First-principles data

| Crystal | Symmetry | Case | Functional | Remark | Result |
|---|---|---|---|---|---|
| trigonal Te | P3121 | Cl(i) | DD-RSH-CAM | an unsure finite-size correction; a lower state may be missing; spin-orbit coupling matters here, and is left out; a charge may not be stable; this method missed its lab check | E(+1/−1) - E_VBM 0.38 eV; E_CBM - E(+1/−1) 0.06 eV |
| amorphous InGaZnO4 of low density (5.53 g/cm³) | - | O atom (bonded to 2 In, 1 Ga and 1 Zn; 3.53 Å from the defect) at an O vacancy holding one H (charge -1; as H on metal; the missing O was bonded to 2 In and 1 Ga; nearest metals In at 1.4 Å, In at 2.1 Å, Ga at 2.7 Å, Ga at 3.2 Å and Zn at 3.2 Å) | LAK on r²SCAN geometries | such values missed their lab check; a learned potential made the glass; it may ionize in a larger cell; metals trap two of the electrons, and in HSE06 such forms are almost never as stable as charge +1 | ¹⁷O quadrupolar coupling constant C_Q -2.81 MHz |
| gaseous GaCl(OH)⁺ | - | singlet, cation of: chloro(hydroxo)gallium | ωB97X-D3(BJ) | - | zero-point vibrational energy 0.390 eV |
| the aqueous cleavage of the Zn-O bond of Zn(OH)(H2O)2-OZn(OH)(H2O)2 (a cluster model of an oxide of In, Ga, Zn or Sn, such as IGZO or ITO) by two HF | - | 3 further explicit waters, etchant at 1 mol/L, its parts already together, a path on which the metal first binds the new group | PBE0-D3(BJ)/SMD//B3LYP-D4 | this method missed its lab check; the metal has fewer neighbors than in many solids, so may react far more easily than its film; the metal may hold too few waters; ωB97M-V's barriers on metals are below measured ones; forms with a further bridge, which can be much lower, were left out | maximum Gibbs energy rise from the reactants or any on- or off-path minimum to a later transition state at 25 °C 38.1 kJ mol⁻¹; log₁₀(k_TST/s⁻¹) per bond (25 °C, [preassociated etchant] = 1 M) 6.1 |
| amorphous indium gallium zinc oxide with an atomic ratio of In:Ga:Zn = 4:2:3 | - | In atom (bonded to 6 O at 2.16 to 2.25 Å), non-defective cell, melt-quench realization 5 | LAK on r²SCAN geometries | such values missed their lab check, which had only other elements; a learned potential made the glass | ¹¹⁵In NQCC (C_Q) -87 MHz |
| Si substituting for Co at the Σ9 (221)[1-10] symmetric tilt grain boundary in fluorite CoSi2 | - | GB solute coverage = 0.79 atoms nm⁻² | RPBE | not checked against measurements | ΔE_seg, most stable site, referenced to the like site in bulk CoSi2 (negative for binding) -0.21 eV |
| dissociation of [Ru(C2H7NO)(H2O)4]³⁺ into [Ru(C2H6NO)(H2O)4]²⁺ and H⁺ in water | - | ligand, in any protonation state: ethanolamine | LC-ωPBE-D3(BJ)/SMD//B3LYP-D4 with no outer waters and a literature proton hydration energy | the same calculation in ωB97M-V/SMD missed its lab check; the method's mean absolute error on like measurements is 4.1 log units | ionisation constant pKa at 25 °C -3.7 |
| gas-phase conversion of MoO2Br2 to MoO2(CH3O)Br via protonolysis by CH3OH with release of HBr | - | - | PW6B95-D3(BJ)//ωB97X-D3(BJ) | the same calculation in ωB97M-V missed its lab check on transition metals' reaction enthalpies | ΔH of reaction at 298 K 12.0 kJ mol⁻¹ |
| amorphous SiO2 of ordinary density, built by bond switching | - | one N2 molecule, at one cell's bottleneck, in a ring of 10 Si and 10 O atoms, centred 2.62 Å from the nearest atom of the undisturbed glass, closest contact N to O 2.61 Å | r²SCAN on r²SCAN+rVV10 geometries | the same calculation in r2SCAN+rVV10 missed its lab check on average over such films; the glass is a bond-switching model | Ea for permeation (highest transition state on the easiest route through the glass vs. the free gas) 0.50 eV; percolation barrier for diffusion through the glass, measured from the deepest site 0.58 eV |
| gaseous SeH | - | name: selenium monohydride | ωB97X-D3(BJ) | - | d(Se–H) 1.467 angstrom |
| oxygen vacancy (V_O) close to the interface between amorphous SiO2 and amorphous InGaZnO4 (model 2) | - | 4.2 Å from interface 1 in a-InGaZnO4, coordinated by 3 Ga | TASK | one site in one model; a metastable level in HSE06; the same calculation in HSE06 missed its lab check | Et − Ev (+1/0), a-InGaZnO4 1.37 eV |
| monoclinic O2Zr | P21/c | Al(Zr), N↑ − N↓ equivalent to 2 μB at q = +1 and 1 μB at q = 0 | HSE06 hybrid DFT | the same atoms are lower as another defect; such values missed their lab check | effective phonon energy at charge +1, +1/0 configuration coordinate 35 meV; Franck–Condon energy EFC in final charge state 0, from the ground-state geometry of initial charge state +1 1.17 eV; Huang–Rhys factor in charge state 0, starting from the geometry of charge state +1 26; effective phonon energy at charge 0, +1/0 configuration coordinate 39 meV; photoluminescence linewidth at 0 K for recombination of a conduction-band electron with the defect in charge state +1 0.53 eV |
| Ti at the Σ17 (410)[001] symmetric tilt grain boundary in fcc Cu | - | one solute atom per 0.79 nm² | r2SCAN meta-GGA | only its sign was checked against measurements | Rice-Wang change in cleavage work per impurity atom (negative when embrittling), impurity at its minimum-energy site on either cleaved surface 0.54 eV; change in work of separation per unit area (solute at its most stable site on either fracture surface) 0.11 J/m^2 |
| gaseous NiF(OH)⁺ | - | quartet, cation of: fluoro(hydroxo)nickel | ωB97X-D3(BJ) | - | harmonic normal-mode frequency no. 1 of 6 counted from the lowest 106 1/cm; harmonic normal-mode frequency no. 2 of 6 counted from the lowest 276 1/cm; harmonic normal-mode frequency no. 3 of 6 counted from the lowest 278 1/cm; harmonic normal-mode frequency no. 4 of 6 counted from the lowest 498 1/cm; harmonic normal-mode frequency no. 5 of 6 counted from the lowest 836 1/cm; harmonic normal-mode frequency no. 6 of 6 counted from the lowest 3702 1/cm |
| gas-phase dissociative electron attachment e⁻ + Nb(NtBu)(OH)3 → Nb(NtBu)(OH)2⁻ + OH | - | - | ωB97M-V//ωB97X-D3(BJ) | not checked against measurements | thermodynamic energy threshold E_thr at 0 K 4.23 eV |
| bare Mo(110) | - | C atom (bonded to H and 2 C, and to 3 Mo of the surface) of intact adsorbed Pt(MeCp)Me3, coverage 0.89 per nm² | r²SCAN on r²SCAN+rVV10 geometries | partly dissociated, with a bond stretched by over 18% | Bader atomic charge q(C) in the electronic ground state -0.42 e; Bader charge on C in the core-hole state, including the charge of the hole -1.25 e; increase in the adsorbate's Bader electron population with the core hole (an overestimate of the charge transfer) 0.77 |